MnCu2Ga [Fm-3m]; HSE; elastic constant C44: 86.48 GPa; largest spin moment on one atom: 4.317 μB; Poisson's ratio (Hill average): 0.342
Ca2AuGa [Fm-3m]; GGA-PBEsol; elastic constant C44: 37.97 GPa; Drude plasma energy (mean over directions): 6.366 eV; resistivity times mean free path, ρλ (mean over directions): 10.06 10⁻¹⁶ Ω m²; Poisson's ratio (Hill average): 0.294; longitudinal speed of sound in a polycrystal: 3.631 km/s; transverse speed of sound in a polycrystal: 1.962 km/s
Al$_{4}$Cu$_{5}$W [P4/mmm, #123]; SevenNet-l3i5 (machine-learned potential) (remark: doubtful: it relaxed to a cell whose proportions differ from the given one's by over 8%); elastic constant C44: 33.24 GPa; Poisson's ratio (Hill average): 0.429; longitudinal speed of sound in a polycrystal: 4.570 km/s; transverse speed of sound in a polycrystal: 1.609 km/s; elastic Debye temperature: 228.5 K
Br$_{6}$CsSbSn [P312, #149]; MACE-MPA-0 (machine-learned potential); elastic constant C44: 2.62 GPa; Poisson's ratio (Hill average): 0.357; longitudinal speed of sound in a polycrystal: 1.885 km/s; transverse speed of sound in a polycrystal: 0.888 km/s; elastic Debye temperature: 82.70 K
ordered Mg$_{0.6}$Zn$_{0.4}$O [R$\bar{3}$m, #166]; rigid-ion Morse (force field); elastic constant C44: 101.8 GPa; Poisson's ratio (Hill average): 0.251; longitudinal speed of sound in a polycrystal: 7.929 km/s; transverse speed of sound in a polycrystal: 4.571 km/s; elastic Debye temperature: 717.6 K
CuHf$_{2}$Mo [Fm$\bar{3}$m, #225]; GGA-PBEsol; elastic constant C44: 77.21 GPa; Poisson's ratio (Hill average): 0.325; longitudinal speed of sound in a polycrystal: 4.427 km/s; transverse speed of sound in a polycrystal: 2.256 km/s; elastic Debye temperature: 292.8 K
Ca$_{4}$HgO$_{5}$ [I4/m, #87]; MACE-MPA-0 (machine-learned potential); elastic constant C44: 62.74 GPa; Poisson's ratio (Hill average): 0.285; longitudinal speed of sound in a polycrystal: 5.698 km/s; transverse speed of sound in a polycrystal: 3.122 km/s; elastic Debye temperature: 427.5 K
Cu$_{2}$Ta$_{3}$ [I4/mmm, #139]; SevenNet-l3i5 (machine-learned potential); elastic constant C44: 61.19 GPa; Poisson's ratio (Hill average): 0.391; longitudinal speed of sound in a polycrystal: 4.157 km/s; transverse speed of sound in a polycrystal: 1.757 km/s; elastic Debye temperature: 235.6 K
HgLaMg$_{2}$P$_{3}$ [P6$_{3}$/mmc, #194]; BEEF-vdW; elastic constant C44: 17.57 GPa; Poisson's ratio (Hill average): 0.300; longitudinal speed of sound in a polycrystal: 4.521 km/s; transverse speed of sound in a polycrystal: 2.417 km/s; elastic Debye temperature: 276.6 K
CsRhTe$_{2}$ [R$\bar{3}$m, #166]; PET-OMat-S (machine-learned potential); elastic constant C44: 18.01 GPa; Poisson's ratio (Hill average): 0.294; longitudinal speed of sound in a polycrystal: 3.212 km/s; transverse speed of sound in a polycrystal: 1.734 km/s; elastic Debye temperature: 182.2 K
Ca$_{2}$RhZn$_{3}$ [R$\bar{3}$m, #166]; PET-MAD-S 1.6 (machine-learned potential); elastic constant C44: 32.05 GPa; Poisson's ratio (Hill average): 0.342; longitudinal speed of sound in a polycrystal: 4.272 km/s; transverse speed of sound in a polycrystal: 2.094 km/s; elastic Debye temperature: 264.7 K
Mg3Ir2RuIn3 [P-62m]; SevenNet-l3i5 (machine-learned potential); elastic constant C44: 28.76 GPa; Poisson's ratio (Hill average): 0.364; longitudinal speed of sound in a polycrystal: 4.099 km/s; transverse speed of sound in a polycrystal: 1.897 km/s; elastic Debye temperature: 243.8 K
InN$_{4}$Sc$_{2}$Y [R$\bar{3}$m, #166]; PET-OMAD-S (machine-learned potential); elastic constant C44: 100.6 GPa; Poisson's ratio (Hill average): 0.236; longitudinal speed of sound in a polycrystal: 7.452 km/s; transverse speed of sound in a polycrystal: 4.382 km/s; elastic Debye temperature: 627.1 K
Au$_{2}$CuPd$_{5}$ [I4/mmm, #139]; GGA-PBEsol; elastic constant C44: 78.60 GPa; Poisson's ratio (Hill average): 0.368; longitudinal speed of sound in a polycrystal: 4.389 km/s; transverse speed of sound in a polycrystal: 2.008 km/s; elastic Debye temperature: 274.4 K
HfNSbZr [P$\bar{6}$m2, #187]; MACE-MPA-0 (machine-learned potential); elastic constant C44: 95.27 GPa; Poisson's ratio (Hill average): 0.328; longitudinal speed of sound in a polycrystal: 5.173 km/s; transverse speed of sound in a polycrystal: 2.619 km/s; elastic Debye temperature: 339.0 K
MgPdSn [F$\bar{4}$3m, #216]; HSE; elastic constant C44: 28.25 GPa; Poisson's ratio (Hill average): 0.348; longitudinal speed of sound in a polycrystal: 4.292 km/s; transverse speed of sound in a polycrystal: 2.073 km/s; elastic Debye temperature: 252.0 K
Cd8S5Te3 [P3m1]; Stillinger-Weber (force field); elastic constant C44: 27.29 GPa; Poisson's ratio (Hill average): 0.267; longitudinal speed of sound in a polycrystal: 4.093 km/s; transverse speed of sound in a polycrystal: 2.309 km/s; elastic Debye temperature: 252.0 K
RhScSi [P$\bar{6}$2m, #189]; SevenNet-l3i5 (machine-learned potential); elastic constant C44: 54.85 GPa; Poisson's ratio (Hill average): 0.373; longitudinal speed of sound in a polycrystal: 5.882 km/s; transverse speed of sound in a polycrystal: 2.647 km/s; elastic Debye temperature: 353.6 K
Hg$_{3}$STe$_{2}$ [P6$_{3}$mc, #186]; PET-OMAD-S (machine-learned potential); elastic constant C44: 10.27 GPa; Poisson's ratio (Hill average): 0.376; longitudinal speed of sound in a polycrystal: 2.761 km/s; transverse speed of sound in a polycrystal: 1.233 km/s; elastic Debye temperature: 131.2 K
CdPbSe$_{3}$Sn [P3m1, #156]; PET-MAD-S 1.6 (machine-learned potential); elastic constant C44: 26.23 GPa; Poisson's ratio (Hill average): 0.329; longitudinal speed of sound in a polycrystal: 3.416 km/s; transverse speed of sound in a polycrystal: 1.726 km/s; elastic Debye temperature: 193.0 K
Hg3ZnTe4 [I-42m]; DFT-LDA; elastic constant C44: 24.19 GPa; Poisson's ratio (Hill average): 0.343; longitudinal speed of sound in a polycrystal: 3.058 km/s; transverse speed of sound in a polycrystal: 1.496 km/s; elastic Debye temperature: 157.4 K
ordered Sc$_{0.25}$In$_{0.25}$Al$_{0.5}$N [I$\bar{4}$, #82]; PET-OMAD-S (machine-learned potential); elastic constant C44: 95.48 GPa; Poisson's ratio (Hill average): 0.325; longitudinal speed of sound in a polycrystal: 7.479 km/s; transverse speed of sound in a polycrystal: 3.807 km/s; elastic Debye temperature: 547.8 K
B$_{2}$VW$_{2}$ [P4/mbm, #127]; PET-OMAD-S (machine-learned potential); elastic constant C44: 216.6 GPa; Poisson's ratio (Hill average): 0.236; longitudinal speed of sound in a polycrystal: 6.331 km/s; transverse speed of sound in a polycrystal: 3.721 km/s; elastic Debye temperature: 557.3 K
AuCd$_{2}$Hf [F$\bar{4}$3m, #216]; vdW-DF3-opt2; elastic constant C44: 60.32 GPa; Poisson's ratio (Hill average): 0.387